Task: estimate the HSE06+TS (on r2SCAN+D4's structures) result for tetradymite-type Bi₂Te₂Se (scheme: MBD-FI, parts: layers).
Answer: exfoliation energy in HSE06+TS 16.0 meV/Å²

Q: What does HSE06+TS (on r2SCAN+rVV10's structures) give for AlGeTe [R-3m] (scheme: MBD-FI, parts: layers)?
A: The exfoliation energy in HSE06+TS is 19.0 meV/Å².